Ir2WO6 [Pna21], against: water by DD-RSH-CAM => theoretical electronic band gap from the dielectric-dependent range-separated hybrid DD-RSH-CAM 1.18 eV